First-principles data

Formula; Space group; Functional; Result; lab value
rhombohedral calcium bismuth oxide CaBi₂O₄; R3m; r2SCAN shifted to the HSE06 gap + SOC; "refractive index at long wavelengths 2.40; electronic permittivity 5.76; refractive index at 589 nm 2.63; birefringence at long wavelengths 0.010; birefringence at 589 nm 0.040; onset of direct absorption at 1 per μm 2.48 eV"; -
beta-UO2(SO4); P21/c; HSE; "calculated least direct gap 4.17 eV; calculated band gap with spin-orbit coupling 3.85 eV; calculated least direct gap with spin-orbit coupling 3.86 eV"; -
cubic magnesium copper germanide MgCu₄Ge; F4̄3m; r²SCAN; states at the Fermi level 0.13 per eV per atom; -
beta-Bi₂O₃; -; r2SCAN shifted to the HSE06 gap; "refractive index at 589 nm (across c) 2.46; refractive index at 589 nm (along c) 2.49"; "Bi2O3 (P21/c): refractive index = 2.48 (at 580 nm); Bi2O3 (monoclinic, P21/c): refractive index = 2.45 (at 589 nm, only one index listed)"
tetragonal lanthanum iridium tin arsenide LaIr₂SnAs; P4/nmm; r²SCAN; "wavelength (dip in reflectance) 560 nm; reflectance (dip in reflectance) 40 %"; -
hexagonal La₂Cu₂GeSi; P6̄m2; r²SCAN; resistivity times mean free path along worst axis 108 ×10⁻¹⁶ Ω m²; -
rhombohedral lithium gallium aluminum oxide Li₄GaAl₃O₈; R3̄m; r²SCAN; "quadrupole coupling size (Al) 2.14 MHz; highest NQR line (Al) 0.634 MHz"; -
rhombohedral zirconium oxide Zr₄O; R3̄; r²SCAN; mean interband ε2 from 800 to 2500 nm 39; -